DFT results

PBE+D3(BJ) run on 1T-SnSe2 (P-3m1), -2.25% uniaxial strain along [1-100], other dimensions held finished: min. optical phonon freq. at Γ (imag. as negative) = 123.9 cm^-1
SevenNet-0 (machine-learned potential) run on VZrCN (No. 160) finished: min. optical phonon freq. at Γ (imag. as negative) = 120.5 cm^-1
r²SCAN+D3(BJ) run on ordered Cd0.5Hg0.5Cl2 (No. 12) finished: min. optical phonon freq. at Γ (imag. as negative) = 35.60 cm^-1
MACE-MPA-0 (machine-learned potential) run on InAuO (No. 123) finished: min. optical phonon freq. at Γ (imag. as negative) = -149.5 cm^-1
DFT (PBE) run on ordered Sn0.5Si0.5O2 (No. 216), at 5 GPa finished: min. optical phonon freq. at Γ (imag. as negative) = -168.7 cm^-1
DFT (PBEsol) run on ordered Ge0.75Si0.25 (No. 160), +2.4% biaxial strain in the (11-20) plane, other dimensions held finished: min. optical phonon freq. at Γ (imag. as negative) = 69.16 cm^-1
SevenNet-l3i5 (machine-learned potential) run on NbMoCo6 (No. 187) finished: min. optical phonon freq. at Γ (imag. as negative) = 85.51 cm^-1
DFT (PBEsol) run on ordered AlP0.5As0.25Sb0.25 (No. 25), -1.5% uniaxial strain along [001] finished: min. optical phonon freq. at Γ (imag. as negative) = 67.91 cm^-1
MACE-MPA-0 (machine-learned potential) run on ordered Ta0.5Nb0.5C (No. 166), +2.25% uniaxial strain along [0001], other dimensions held finished: min. optical phonon freq. at Γ (imag. as negative) = 78.82 cm^-1
Stillinger-Weber (force field) run on ordered ZnSe0.25Te0.75 (No. 25) finished: min. optical phonon freq. at Γ (imag. as negative) = 62.89 cm^-1
PET-OMat-S (machine-learned potential) run on Co2P (Fm-3m), on the lattice of Ir2P finished: min. optical phonon freq. at Γ (imag. as negative) = 175.0 cm^-1
SevenNet-l3i5 (machine-learned potential) run on alpha-germanium monotelluride finished: min. optical phonon freq. at Γ (imag. as negative) = 107.1 cm^-1
PET-OMAD-S (machine-learned potential) run on Li3PS4 (I-42m), at 5 GPa finished: min. optical phonon freq. at Γ (imag. as negative) = 79.64 cm^-1
PET-OMat-S (machine-learned potential) run on Fe3Pt2Pd3Cu4 (No. 10) (remark: not the ground state) finished: min. optical phonon freq. at Γ (imag. as negative) = 66.48 cm^-1
DFT (PBEsol) run on rutile SnO2 (P42/mnm), +1.6% uniaxial strain along [001], other dimensions held finished: min. optical phonon freq. at Γ (imag. as negative) = 115.5 cm^-1
GFN1-xTB (tight binding) run on WZ aluminium arsenide, on the lattice of GaAs finished: min. optical phonon freq. at Γ (imag. as negative) = 55.58 cm^-1